Simulation summary

## amorphous In-Ga-Zn oxide (In:Ga:Zn = 4:2:3), O atom (bonded to 2 In and 1 Ga at 1.79 to 2.17 Å), defect-free, quenched sample 5
HSE06 on r2SCAN geometries results
remark: such values missed their lab check; a learned potential made the glass
quadrupole coupling C_Q of ¹⁷O: 5.72 MHz

## amorphous phase of InGaZnO4 (3 K/ps quench), metal with a share of the trapped electrons at an O vacancy (charge 0)
HSE06 on r2SCAN geometries results
remark: such values missed their lab check, which had only other elements; a learned potential made the glass; some sites may ionize in a larger cell; some sites include a lasting rearrangement of the glass
size of the quadrupole coupling C_Q of ¹¹⁵In (mean over 18 sites where that is In): 276 MHz
size of the quadrupole coupling C_Q of ¹¹⁵In (lowest of 18 sites where that is In): 77 MHz
size of the quadrupole coupling C_Q of ¹¹⁵In (highest of 18 sites where that is In): 499 MHz
scatter (1σ) of the size of the quadrupole coupling C_Q of ¹¹⁵In (over 18 sites where that is In): 123 MHz
size of the quadrupole coupling C_Q of ¹¹⁵In (mean over the 8 sites where it's bonded to 4 O): 285 MHz
size of the quadrupole coupling C_Q of ¹¹⁵In (mean over the 8 sites where it's bonded to 5 O): 219 MHz

## N_Se + V_Se (same atomic plane) in a free-standing 2H-MoSe2 ML
dielectric-dependent range-separated hybrid r2SCAN results
most stable charge with Fermi level in mid gap: -1 e
highest stable charge: 1 e
lowest stable charge: -1 e

## gas-phase reaction MoOCl4 + HOSiH2OSiH2OH → MoO(OSiH2OSiH2OH)Cl3 + HCl, second reactant: a molecular model of a pair of neighbouring silanols; surface modeled: silica
PW6B95-D3(BJ)//ωB97X-D3(BJ) results
remark: not checked against measurements; a proton relay through the neighboring OH wasn't searched, and can be far lower
activation enthalpy at 298 K (from separated reactants, singlet path): -0.2 kJ/mol

## amorphous 2:1:2 indium-gallium-zinc oxide, Ga atom (bonded to 5 O at 1.84 to 2.09 Å), defect-free, melt-quenched sample 4
LAK on r2SCAN geometries results
remark: such values missed their lab check; a learned potential made the glass
quadrupole coupling C_Q of ⁷¹Ga: -20.4 MHz

## amorphous 3:1:1 indium-gallium-zinc oxide, O atom (bonded to 3 In and 1 Zn; 3.79 Å from the defect) at interstitial H (charge +1; as a hydroxyl; nearest metals In at 2.4 Å, In at 2.5 Å, In at 2.6 Å, Ga at 3.1 Å and In at 3.1 Å)
r2SCAN results
remark: not checked against measurements; a learned potential made the glass; without the cell's charged background, about 0.2 eV higher per unit of positive charge; with the core hole its sign may differ
initial-state O 1s binding-energy shift (relative to its element's mean in the defect-free film): -0.18 eV
initial-state O 1s binding-energy shift (relative to the same atom without the defect): 0.14 eV

## gas-phase dissociation Mo(EtCp)(CO)2⁺ (rearranged) → Mo(EtCp)(CO) + CO⁺
ωB97M-V//ωB97X-D3(BJ) results
remark: not checked against measurements; a ground state's spin is unsure
dissociation energy at 0 K: 9.60 eV

## orthorhombic nickel monosilicide (Pnma), substitutional niobium impurity at the nickel site (NbNi)
RPBE results
remark: not checked against measurements
formation energy relative to that of Nb's most stable site (extreme Ni-rich limit, where a native defect costs no energy): 1.03 eV
formation energy relative to that of Nb's most stable site (extreme Si-rich limit, where a native defect costs no energy): 0.00 eV
formation energy relative to that of Nb's most stable site (chemical potentials midway between their two extremes): 0.00 eV

## bcc molybdenum, molybdenum-vacancy-assisted migration of molybdenum-site gold, path: the lowest for long-range travel
r2SCAN results
remark: the same calculation in PBEsol missed its lab check
lowest principal value of the saddle's elastic dipole less the ground state's orientation average (positive if it expands the crystal): -2.9 eV
middle principal value of the saddle's elastic dipole less the ground state's orientation average (positive if it expands the crystal): 1.4 eV
highest principal value of the saddle's elastic dipole less the ground state's orientation average (positive if it expands the crystal): 4.4 eV

## neutral Be atom interacting with a neutral Si atom in vacuum, zero of energy at infinitely separated atoms, lowest electronic state obtained
scalar-relativistic MP2 results
remark: not checked against measurements
interaction energy (0.6 Å apart): 111.3 eV
interaction energy (0.7 Å apart): 68.87 eV
interaction energy (0.8 Å apart): 45.26 eV
interaction energy (0.9 Å apart): 31.23 eV
interaction energy (1 Å apart): 22.18 eV
interaction energy (1.1 Å apart): 15.90 eV

## amorphous 1:3:2 indium-gallium-zinc oxide, O atom (of those within 4 Å) whose 1s level changes most at an O vacancy (charge +2)
r2SCAN results
remark: such values missed their lab check; a learned potential made the glass; some sites include a lasting rearrangement of the glass
size of the quadrupole coupling C_Q of ¹⁷O (mean over the 3 sites where it's bonded to 1 In and 2 Ga): 5.21 MHz
size of the quadrupole coupling C_Q of ¹⁷O (mean over the 3 sites where it's bonded to 1 In, 2 Ga and 1 Zn): 2.29 MHz

## process TiF3(NH2)(g) + e⁻ → TiF2(NH2)(g) + F⁺(g) + 2e⁻
CCSD(T)//ωB97X-D3(BJ) results
remark: not checked against measurements
thermochemical threshold energy at 0 K: 23.16 eV